Calculated properties

- wurtzite AlN with Mg on 4.17% of the cation sites and Hf on 4.17% of the cation sites, stress-free, one quasi-random Al44Mg2Hf2N48 cell: r2SCAN+rVV10 mean basal-plane Born effective charge of N (⊥ c) -2.55 e, mean Z*zz of N (z ∥ c) -2.72 e
- wurtzite GaN co-doped with Ca (16.7% of cation sites) and Hf (16.7% of cation sites), (0001) film, -2% epitaxial strain, one Ga32Ca8Hf8N48 SQS supercell: r2SCAN+rVV10 mean basal-plane Born effective charge of N (⊥ c) -2.75 e, mean Z*zz of N (z ∥ c) -2.87 e
- wurtzite AlN co-doped with Mg (4.17% of cation sites) and Ta (2.08% of cation sites), zero external stress, random alloy modelled by one Al45Mg2TaN48 SQS: r2SCAN+rVV10 mean basal-plane Born effective charge of N (⊥ c) -2.54 e, mean Z*zz of N (z ∥ c) -2.71 e
- wurtzite AlN co-doped with Ca (8.33% of cation sites) and Si (8.33% of cation sites), (0001) film, +3% epitaxial strain, one Al40Ca4Si4N48 SQS supercell: r2SCAN+rVV10 mean basal-plane Born effective charge of N (⊥ c) -2.58 e, mean Z*zz of N (z ∥ c) -2.74 e
- wurtzite AlN co-doped with Mg (25% of cation sites) and Ta (12.5% of cation sites), (0001) film, -1% epitaxial strain, one Al30Mg12Ta6N48 SQS supercell: r2SCAN+rVV10 mean basal-plane Born effective charge of N (⊥ c) -2.57 e, mean Z*zz of N (z ∥ c) -2.75 e
- wurtzite Al0.67Sc0.33N with Ga on 8.33% of the cation sites, (0001) film at -3% biaxial strain, one quasi-random Al28Sc16Ga4N48 cell: r2SCAN+rVV10 mean basal-plane Born effective charge of N (⊥ c) -2.77 e, mean Z*zz of N (z ∥ c) -2.87 e
- wurtzite AlN co-doped with Be (8.33% of cation sites) and Ti (8.33% of cation sites), zero external stress, random alloy modelled by one Al40Be4Ti4N48 SQS: r2SCAN+rVV10 mean basal-plane Born effective charge of N (⊥ c) -2.58 e, mean Z*zz of N (z ∥ c) -2.79 e
- wurtzite AlN co-doped with Ca (16.7% of cation sites) and Ti (16.7% of cation sites), (0001) film, -1% epitaxial strain, one Al32Ca8Ti8N48 SQS supercell: r2SCAN+rVV10 mean basal-plane Born effective charge of N (⊥ c) -2.71 e, mean Z*zz of N (z ∥ c) -2.82 e
- wurtzite Ga0.75Sc0.25N with In on 12.5% of the cation sites, stress-free, one quasi-random Ga30Sc12In6N48 cell: r2SCAN+rVV10 mean basal-plane Born effective charge of N (⊥ c) -2.79 e, mean Z*zz of N (z ∥ c) -2.94 e
- wurtzite AlN with Mg on 8.33% of the cation sites and Sn on 8.33% of the cation sites, stress-free, one quasi-random Al40Mg4Sn4N48 cell: r2SCAN+rVV10 mean basal-plane Born effective charge of N (⊥ c) -2.54 e, mean Z*zz of N (z ∥ c) -2.70 e
- wurtzite AlN with Ca on 8.33% of the cation sites and Sn on 8.33% of the cation sites, stress-free, one quasi-random Al40Ca4Sn4N48 cell: r2SCAN+rVV10 mean basal-plane Born effective charge of N (⊥ c) -2.57 e, mean Z*zz of N (z ∥ c) -2.72 e
- wurtzite GaN with Ca on 25% of the cation sites and Sn on 25% of the cation sites, stress-free, one quasi-random Ga24Ca12Sn12N48 cell: r2SCAN+rVV10 (remark: the gap is narrow, which makes responses unsure) mean basal-plane Born effective charge of N (⊥ c) -2.71 e, mean Z*zz of N (z ∥ c) -2.81 e